We ran PBEsol+SOC on Co2AlNi2 in C2/m and found that its electronic density of states near the Fermi level (within about 0.2 eV) is 1.112 states/eV per atom, its largest on-site spin moment is 1.284 μ_B and its magnitude of the largest atomic orbital magnetic moment is 0.070 μ_B.

When Ir2PtNi in I-4m2 (on the lattice of Ir2CoNi) is calculated with r²SCAN+rVV10, the net spin moment is 0.11 μB per atom.

We ran rVV10 on TiRe3S5Te3 in P3m1 and found that its lowest Γ-point phonon frequency excluding acoustic modes (imaginary reported as negative) is 14.57 cm^-1.

We ran PBEsol on HNTi in #216 (+1.5% [001]/[110] shear strain) and found that its lowest Γ-point phonon frequency excluding acoustic modes (imaginary reported as negative) is 153.5 cm^-1.

When O$_{6}$Sc$_{3}$V in #146 is calculated with r2SCAN, the enthalpy of formation is -3.49 eV/atom.

When AsAuGe in #160 is calculated with PBEsol (remark: without LO-TO splitting), the highest-frequency Γ mode without LO–TO splitting is 326 cm^-1.

We ran PET-OMat-S (machine-learned potential) on TaCuSe2 in P63mc and found that its volume is 19.0 Å3/atom.

We ran PBEsol on In4AsBi3 in Pmm2 and found that its Hill shear modulus is 15.71 GPa, its isotropic Young's modulus in the Voigt–Reuss–Hill (VRH) scheme is 41.60 GPa, its maximum zone-centre phonon frequency ω$_{max}$ of the modelled cell is 192.2 cm^-1, its Poisson's ratio (Voigt–Reuss–Hill average) is 0.324, its isotropic aggregate V$_{P}$ is 2.970 km/s and its isotropic aggregate V$_{S}$ is 1.516 km/s.

When Ti2AgCu in P4mm is calculated with r2SCAN, the electronic density of states near the Fermi level (within about 0.2 eV) is 0.563 states/eV per atom and the Fermi-surface average of v$_{F}$ is 3.859 10⁵ m/s.

When Ge$_{2}$HfSi$_{6}$Ti$_{2}$Zr in #5 is calculated with rev-vdW-DF2, the electronic density of states near the Fermi level (within about 0.4 eV) is 0.361 states/eV per atom.

We ran r2SCAN on AuRbS in #187 and found that its mass density is 6.493 g cm⁻³, its average nearest-neighbor distance is 2.835 angstrom, its cell parameter a is 4.312 angstrom, its cell parameter along the c axis is 4.995 angstrom and its mean bond length between the Au site and its 3 nearest neighbours is 2.489 angstrom.

We ran r2SCAN on CdMgS$_{4}$Zn$_{2}$ in #160 and found that its enthalpy of formation is -1.09 eV/atom.

We ran LDA on OSc$_{3}$Sn in #221 (remark: without LO-TO splitting) and found that its highest-frequency Γ mode without LO–TO splitting is 483 cm^-1.

We ran r2SCAN on B$_{2}$IrMn$_{2}$ in #65 and found that its lowest Γ-point phonon frequency excluding acoustic modes (imaginary reported as negative) is 177.8 cm^-1.

When AlGaN$_{2}$ in #129 is calculated with LDA, the calculated band gap is 1.90 eV.

We ran LAK on RbScGeBr6 in P312 and found that its calculated band gap is 3.17 eV.

We ran evGW0@r²SCAN on H$_{2}$Kr in #136 and found that its calculated band gap is 13.78 eV.

We ran PET-OMAD-S (machine-learned potential) on Hg$_{3}$S$_{2}$Se$_{2}$Zn in #35 and found that its compression modulus is 57 GPa.

We ran HSE06 on InRu$_{2}$Y$_{3}$ in #123 and found that its compression modulus is 92 GPa.

We ran mBEEF on ScW$_{4}$Zr in #216 and found that its volume is 17.9 Å3/atom.

When CdMg$_{3}$Se$_{6}$Zn$_{2}$ in #156 is calculated with r2SCAN, the mass density is 4.285 g cm⁻³, the average nearest-neighbor distance is 2.520 angstrom, the cell parameter a is 4.156 angstrom, the cell parameter along the c axis is 20.46 angstrom and the mean bond length between the Se site and its 4 nearest neighbours is 2.550 angstrom.

We ran r2SCAN on Cd3HgSeTe3 in Amm2 (on the lattice of Pb3HgSeTe3) (remark: doubtful: the gap is so narrow that the bands may be crossed or inverted) and found that its calculated direct band gap is 0.129 eV.

We ran DD-RSH-CAM on Ag$_{3}$AuS$_{2}$ in #155 and found that its calculated band gap is 2.27 eV.

We ran PET-MAD-S 1.6 (machine-learned potential) on BaLaCu2Sb2 in P-3m1 and found that its compression modulus is 57 GPa.